Computed values

Q: What does r2SCAN+rVV10 give for AlInGa4PAs5 (space group Pmm2) (remark: doubtful: it includes the strain energy of another functional's geometry)?
A: The formation enthalpy is -0.45 eV/atom.

Task: estimate the optB86b-vdW result for monoclinic WZrS4 (space group Cm).
Answer: formation enthalpy -1.16 eV/atom

Q: What does DFT (PBEsol) give for PdSe2 (space group Pa-3)?
A: The formation enthalpy is -0.30 eV/atom.

Q: What does DFT (r2SCAN) give for rhombohedral BaGeTe2 (space group R-3m)?
A: The formation enthalpy is -0.93 eV/atom.

Q: What does DFT (PBEsol) give for rhombohedral In4CdSb4S (space group R3m)?
A: The formation enthalpy is -0.15 eV/atom.

Q: What does TM give for rhombohedral Si4GeSn3 (space group R3m) (remark: doubtful: it includes the strain energy of another functional's geometry)?
A: The formation enthalpy is 0.17 eV/atom.

Task: estimate the PET-OMat-S (machine-learned potential) result for monoclinic Sn2CdMgSbAs3 (space group Cm).
Answer: formation enthalpy -0.16 eV/atom

Task: estimate the DFT (r2SCAN) result for rhombohedral ScInO3 (space group R32).
Answer: formation enthalpy -2.81 eV/atom

Q: What does MACE-MPA-0 (machine-learned potential) give for tetragonal Ir5Co (space group P4/mmm)?
A: The formation enthalpy is 0.02 eV/atom.

Task: estimate the DFT (LDA) result for GaAlS3 (space group Cc) (remark: doubtful: it includes the strain energy of another functional's geometry).
Answer: formation enthalpy -0.96 eV/atom

Q: What does DFT (r2SCAN) give for tetragonal TlAg2PO4 (space group I-42m)?
A: The formation enthalpy is -1.38 eV/atom.

Q: What does vdW-DF-C09 give for CoCu5 (space group P4/mmm) (remark: doubtful: it includes the strain energy of another functional's geometry)?
A: The formation enthalpy is 0.07 eV/atom.

Task: estimate the DFT (PBEsol) result for tetragonal SnRaLi2Se4 (space group I-42m).
Answer: formation enthalpy -1.14 eV/atom

Q: What does MACE-MPA-0 (machine-learned potential) give for tetragonal LiY3Mg2 (space group P4/mmm)?
A: The formation enthalpy is -0.03 eV/atom.

Q: What does DFT (r2SCAN) give for tetragonal Zn2Ag2Sr (space group I4/mmm)?
A: The formation enthalpy is -0.21 eV/atom.

Task: estimate the DFT (LDA) result for monoclinic TiZrSe6 (space group Pm) (remark: doubtful: it includes the strain energy of another functional's geometry).
Answer: formation enthalpy -0.96 eV/atom

Q: What does DFT (PBEsol) give for trigonal InLaGe2 (space group P-3m1)?
A: The formation enthalpy is -0.52 eV/atom.

Q: What does WC give for rhombohedral Sn7STe6 (space group R-3m) (remark: doubtful: it includes the strain energy of another functional's geometry)?
A: The formation enthalpy is -0.36 eV/atom.

Task: estimate the DFT (r2SCAN) result for orthorhombic Sn2TiHf3 (space group Fmm2).
Answer: formation enthalpy -0.28 eV/atom

Q: What does hybrid DFT (HSE06) give for orthorhombic Ag2Cu2ScMg (space group Imm2)?
A: The formation enthalpy is -0.14 eV/atom.

Task: estimate the DFT (PBEsol) result for rhombohedral CdSb2PbO6 (space group R3).
Answer: formation enthalpy -1.10 eV/atom

Q: What does DFT (r2SCAN) give for SrRh2As2 (space group I4/mmm)?
A: The formation enthalpy is -0.90 eV/atom.

Q: What does DFT (LDA) give for hexagonal NbTi5 (space group P6/mmm)?
A: The formation enthalpy is 0.04 eV/atom.

Q: What does PET-OMAD-S (machine-learned potential) give for Mg2SnPbPAs3 (space group P1)?
A: The formation enthalpy is -0.17 eV/atom.

Task: estimate the PET-OMat-S (machine-learned potential) result for A15 V3Sb.
Answer: formation enthalpy -0.20 eV/atom

Q: What does hybrid DFT (HSE06) give for rhombohedral ZnMnNiSr (space group R3m)?
A: The formation enthalpy is -0.06 eV/atom.

Task: estimate the r2SCAN+D3(BJ) result for rhombohedral HfTeHBr (space group R3m).
Answer: formation enthalpy -1.12 eV/atom

Q: What does DFT (r2SCAN) give for HgCd3S2Se2 (space group R3m)?
A: The formation enthalpy is -0.65 eV/atom.

Q: What does DFT (LDA) give for rhombohedral AgKF2 (space group R-3m)?
A: The formation enthalpy is -1.89 eV/atom.

Task: estimate the RPA@r2SCAN result for rhombohedral CdMgO2 (space group R-3m).
Answer: formation enthalpy -2.10 eV/atom

Task: estimate the DFT (r2SCAN) result for CsAgAu2Se2 (space group C2/m).
Answer: formation enthalpy -0.55 eV/atom

Q: What does PET-OMat-S+D3(BJ) (machine-learned potential) give for tetragonal CdRb2Cl2Br2 (space group I4/mmm)?
A: The formation enthalpy is -1.76 eV/atom.